Calculated properties

ordered Zr₀.₅Ti₀.₅N (space group P3̄m1), neutral titanium on the zirconium site, 32-atom cell by r2SCAN-L => density of states within about 0.4 eV of the Fermi level 0.373 states/eV per atom
NbCo₄Al (space group F4̄3m) by WC => density of states within about 0.4 eV of the Fermi level 1.344 states/eV per atom, spin polarisation near the Fermi level -23.07 %, largest spin moment on one atom 0.484 μB
Ti₂TaCo₃ (space group P4/mmm) by MS-PBEl => density of states within about 0.4 eV of the Fermi level 0.984 states/eV per atom
Ca₃Pd₇Ag₂ (space group C2/m), neutral vacancy on the palladium sublattice (7-fold site), 36-atom cell by r2SCAN => density of states within about 0.4 eV of the Fermi level 0.412 states/eV per atom
Ba₂Ga₃Sn₅ (space group P4̄m2) by PBEsol => density of states within about 0.4 eV of the Fermi level 0.446 states/eV per atom
Hf₂Ta₄NbC₇ (space group I4mm), carbon-site boron (site 7 of 7), 14.3% B by r2SCAN => density of states within about 0.4 eV of the Fermi level 0.277 states/eV per atom
Ta4CuTe4Se4 (space group F-43m) by r2SCAN+D3(BJ) => density of states within about 0.4 eV of the Fermi level 0.677 states/eV per atom
Rh₅Pt₂ (space group I4/mmm), neutral vacancy on the rhodium sublattice (site 3 of 3), 35-atom cell by SOGGA => density of states within about 0.4 eV of the Fermi level 1.460 states/eV per atom
Ti₂HfCN₂ (space group P3̄m1) by HSE06 => density of states within about 0.4 eV of the Fermi level 0.266 states/eV per atom, shear modulus (Hill average) 201.3 GPa, Young's modulus (Hill average) 488.4 GPa, elastic constant C11 546.6 GPa, elastic constant C12 147.8 GPa, elastic constant C13 160.1 GPa
Mg6CoSn2 (space group P-62m), neutral Sn-on-Mg antisite (13-fold site), 27-atom cell by PBEsol => density of states within about 0.4 eV of the Fermi level 0.418 states/eV per atom, spin polarisation near the Fermi level -3.16 %, largest spin moment on one atom 0.896 μB
Zr7C3N4 (space group Cm), Si substituting for C (site 2 of 3), 1 in 9 by SCAN+rVV10 => density of states within about 0.4 eV of the Fermi level 0.241 states/eV per atom
MnPt4Zn3 (space group Pmmm) by HISS => density of states within about 0.4 eV of the Fermi level 0.171 states/eV per atom, spin polarisation near the Fermi level -6.57 %, largest spin moment on one atom 4.463 μB
NbWSi₃C₅ (space group P3m1), carbon-site phosphorus (site 4 of 5), 1 in 20 by HSE06 => density of states within about 0.4 eV of the Fermi level 0.263 states/eV per atom
cubic TiC, titanium-site rhenium, 12.5% Re by HSE06 => density of states within about 0.4 eV of the Fermi level 0.275 states/eV per atom
Pd₇BiAs₂ (space group Fmmm) by rev-vdW-DF2 => density of states within about 0.4 eV of the Fermi level 0.479 states/eV per atom
Ni₅Al₂Ge (space group C2/m) by LDA => density of states within about 0.4 eV of the Fermi level 0.587 states/eV per atom
alpha-MgAgSb, antimony-site tellurium, 1 in 8 by PBEsol => density of states within about 0.4 eV of the Fermi level 0.166 states/eV per atom
Ir2CuZn5 (space group I4/mmm), In substituting for Zn (next to 2 Cu, 4 Ir and 6 Zn), 1 in 20 by WC => density of states within about 0.4 eV of the Fermi level 0.372 states/eV per atom
Y2Cu3GaGe4 (space group C222) by PBEsol => density of states within about 0.4 eV of the Fermi level 0.224 states/eV per atom
ZrS (space group P4/nmm), Mg substituting for Zr, 1 in 16 by HSE06 => density of states within about 0.4 eV of the Fermi level 0.406 states/eV per atom
TaWS4 (space group Pmma) by HSEsol => density of states within about 0.4 eV of the Fermi level 0.289 states/eV per atom
Zr₄N₃ (space group P1̄), nitrogen-site oxygen (site 1 of 2), 1 in 12 by r2SCAN+D3(BJ)-ATM => density of states within about 0.4 eV of the Fermi level 0.381 states/eV per atom
Ba₃Sr₂In₄ (space group P3̄m1) by HSE06 => density of states within about 0.4 eV of the Fermi level 0.633 states/eV per atom
SrAuZnGa2 (space group I-4m2), neutral Ga vacancy, 25-atom cell by r2SCAN => density of states within about 0.4 eV of the Fermi level 0.424 states/eV per atom